Calculated properties

DFT-LDA predicts that a phosphorus dopant on a nitrogen site in In₃NAsSb (Imm2, no. 44) (1 in 5) has a DOS within ~0.4 eV of EF of 0.217 states/eV per atom. mBEEF gives a neutral indium-on-tellurium antisite (site 2 of 4) in In₄GaTe₄Se (Imm2, no. 44) (30-atom cell) a DOS within ~0.4 eV of EF of 0.354 states/eV per atom. DFT (PBEsol) predicts that Ba₃Ge₂Te₆ (I4/mmm, no. 139) has a DOS within ~0.4 eV of EF of 0.276 states/eV per atom. r2SCAN meta-GGA gives a tin dopant on a palladium site in Pd₂In₃ (P3̄m1, no. 164) (25% Sn) a DOS within ~0.4 eV of EF of 0.410 states/eV per atom. GFN1-xTB (tight binding) gives the neutral arsenic vacancy (next to 1 B) in AlB₆P₅As₂ (Cm, no. 8) (42-atom cell) (remark: doubtful: the average over energy may be far from the value at the Fermi level itself, and can even change the other way) a DOS within ~0.4 eV of EF of 0.073 states/eV per atom. DFT (PBEsol) gives the neutral silicon vacancy in A15 W₃Si (32-atom cell) a DOS within ~0.4 eV of EF of 0.421 states/eV per atom. DFT (PBEsol) gives Hf2IrSi2 (P4/mbm) a DOS within ~0.4 eV of EF of 0.358 states/eV per atom. MS1 gives Mo₂Ir₃B₅ (Imm2, no. 44) a DOS within ~0.4 eV of EF of 0.337 states/eV per atom. r2SCAN+rVV10 gives the neutral iron vacancy (next to 2 Fe and 10 Pd) in Fe₃Pd₅ (Cmmm, no. 65) (32-atom cell) a DOS within ~0.4 eV of EF of 0.670 states/eV per atom, a spin polarization near the Fermi level of -58.73 %, a total spin magnetic moment of the cell of 43.3 Bohr magnetons and a maximum spin magnetic moment on a single atom of 3.479 Bohr magnetons. DFT (PBEsol) predicts that a tin dopant on a silicon site (site 1 of 2) in Zr₂Si (P31m, no. 157) (1 in 9) has a DOS within ~0.4 eV of EF of 0.812 states/eV per atom. DFT (PBEsol) predicts that the neutral titanium vacancy (site 1 of 3) in MgTi₅Ni₆ (C2/m, no. 12) (24-atom cell) has a DOS within ~0.4 eV of EF of 0.921 states/eV per atom. r2SCAN+rVV10 predicts that a lithium dopant on a cobalt site (next to 3 B) in Cr23C6-type Co₂₃B₆ (1 in 23) has a DOS within ~0.4 eV of EF of 0.857 states/eV per atom, a spin polarization near the Fermi level of -60.38 %, a total spin magnetic moment of the cell of 33.33 Bohr magnetons and a maximum spin magnetic moment on a single atom of 2.248 Bohr magnetons. DFT (PBEsol) predicts that YSc₂S₃ (P3̄m1, no. 164) has a DOS within ~0.4 eV of EF of 0.493 states/eV per atom. vdW-DF3-opt1 gives HfRu₂Ge (Fm3̄m, no. 225) a DOS within ~0.4 eV of EF of 0.197 states/eV per atom. r2SCAN+D3(BJ)-ATM predicts that Ti₆InBi (Pm3̄, no. 200) has a DOS within ~0.4 eV of EF of 1.399 states/eV per atom. mTASK gives BaAuSn3 (I4mm) a DOS within ~0.4 eV of EF of 0.248 states/eV per atom. r2SCAN meta-GGA predicts that a chromium dopant on a molybdenum site (site 1 of 2) in Nb₄WMo₃ (P4/mmm, no. 123) (1 in 12) has a DOS within ~0.4 eV of EF of 0.712 states/eV per atom. r2SCAN+SOC predicts that the neutral aluminum vacancy (8-fold site) in HfTiCo₂Cu₂Al₂ (P4̄m2, no. 115) (32-atom cell) has a DOS within ~0.4 eV of EF of 0.688 states/eV per atom. DFT (PBEsol) predicts that a neutral Au vacancy in Nb6NiAu (Pm-3) (32-atom cell) has a DOS within ~0.4 eV of EF of 1.157 states/eV per atom. mBEEF gives TiAl2 (Cmmm) a DOS within ~0.4 eV of EF of 0.437 states/eV per atom. HISS gives a neutral Ta-on-As antisite (next to 1 As, 1 Mo, 2 Ta and 1 W) in TaW2MoAs6 (Cm) (30-atom cell) a DOS within ~0.4 eV of EF of 0.256 states/eV per atom. HSE06 hybrid DFT gives Ga substituting for Si (next to 3 Mo and 3 Ti) in Ti5MoC4Si2 (P3m1) (1 in 8) a DOS within ~0.4 eV of EF of 0.237 states/eV per atom. HSE06 hybrid DFT gives Mg₁₉CdAu₁₂ (P312, no. 149) (remark: doubtful) a DOS within ~0.4 eV of EF of 0.287 states/eV per atom. rVV10 predicts that HfSe₃ (P2₁/m, no. 11) has a DOS within ~0.4 eV of EF of 0.142 states/eV per atom.